According to HSE12s, intermetallic MgYIr4 [F-43m] (remark: without LO-TO splitting) has a highest zone-center phonon frequency of 243 cm⁻¹.

At the SevenNet-l3i5 (machine-learned potential) level, the lutetium niobium oxide Lu3NbO7 [Cmcm] (remark: without LO-TO splitting) shows a highest zone-center phonon frequency of 897 cm⁻¹.